Simulation summary

Within PBE0-D3(BJ)//ωB97X-D3(BJ), the gas-phase protolysis Ru(Me-amd)2(CO)2 + HCl → Ru(Me-amd)Cl(CO)2 + HMe-amd (HMe-amd: N,N'-dimethylacetamidine, Me-amd: N,N'-dimethylacetamidinate) (remark: the same calculation in ωB97M-V missed its lab check on activation energies; DFT didn't confirm the whole path) is found to have a 298 K enthalpy of the transition structure for elementary step 2 of 2 on the singlet PES relative to infinitely separated reactants of -23.3 kJ/mol.